The reaction O-H* + Hf(NMe2)4 → O-Hf(NMe2)3* + HNMe2 (Hf(NMe2)4 = tetrakis(dimethylamido)hafnium) at a full inhibitor layer of benzotriazole (bound by benzotriazole + OH* → C6H4N3* + H2O; 4.2 per nm²), less one molecule per cell, on amorphous HfO₂ with 6.7 OH/nm² (1.19 nm² cell, gas at 10 Pa) was studied in transition-state theory on r²SCAN+rVV10 (remark: not checked against measurements; a lower path may exist; a surface atom is drawn up, over an unknown barrier; an unconfirmed saddle; one patch of a glass that a learned potential made; with estimated vibrations), where its log10 of the net turnover frequency in s⁻¹ at 150 °C, neglecting competing reactions equals -24.9, its log10 of the net turnover frequency in s⁻¹ at 250 °C, neglecting competing reactions equals -21.2 and its log10 of the net turnover frequency in s⁻¹ at 350 °C, neglecting competing reactions equals -18.6.
Within transition-state theory on optB88-vdW//r²SCAN+rVV10, the reaction Ta(NtBu)(NMe2)3 → Ta(NtBu)(NMe2)2* + NMe2* (Ta(NtBu)(NMe2)3 = (tert-butylimido)tris(dimethylamido)tantalum) at a full inhibitor layer of aniline (bound by aniline → C6H6N* + ½ H2; 2.7 per nm²), less one molecule per cell, on clean (110) facet of W (1.48 nm² cell, gas at 10 Pa) (remark: not checked against measurements; its electronic state is in doubt; the product can fall back, so it assumes a further step that takes 1 s; with estimated vibrations) is found to have a log10 of the net turnover frequency in s⁻¹ at 150 °C, neglecting competing reactions of -7.5, a log10 of the net turnover frequency in s⁻¹ at 250 °C, neglecting competing reactions of -9.7 and a log10 of the net turnover frequency in s⁻¹ at 350 °C, neglecting competing reactions of -11.2.
Within transition-state theory on r²SCAN+rVV10, the reaction Si2Cl6 → Si(SiCl3)Cl2* + Cl* at a full inhibitor layer of aniline (bound by aniline → C6H6N* + ½ H2; 4.5 per nm²), less one molecule per cell, on clean TiN(100) (1.78 nm² cell, gas at 10 Pa) (remark: not checked against measurements; from a constrained structure, not a true saddle; the product can fall back, so it assumes a further step that takes 1 s; the top may be a constrained point on the way into the layer; with estimated vibrations) is found to have a log10 of the net turnover frequency in s⁻¹ at 250 °C, neglecting competing reactions of -4.3, a log10 of the net turnover frequency in s⁻¹ at 400 °C, neglecting competing reactions of -4.3 and a log10 of the net turnover frequency in s⁻¹ at 550 °C, neglecting competing reactions of -5.9.
The reaction O-[C3H9Si]* + AlH3(NMe3) → O-AlH2(NMe3)* + [C3H9Si]H (AlH3(NMe3) = trihydrido(trimethylamine)aluminium) at a full inhibitor layer of (dimethylamino)trimethylsilane (bound by SiMe3(NMe2) + H* → SiC3H9* + C2H7N; 2.8 per nm²) on amorphous SiO2 with 4.1 OH per nm² (1.45 nm² cell, gas at 10 Pa) was studied in transition-state theory on HSE06-D3(BJ)//r²SCAN+rVV10 (remark: not checked against measurements; one patch of a glass that a learned potential made; the slab has a lower form; with estimated vibrations), where its log10 of the net turnover frequency in s⁻¹ at 150 °C, neglecting competing reactions equals -8.6, its log10 of the net turnover frequency in s⁻¹ at 250 °C, neglecting competing reactions equals -7.1 and its log10 of the net turnover frequency in s⁻¹ at 350 °C, neglecting competing reactions equals -6.1.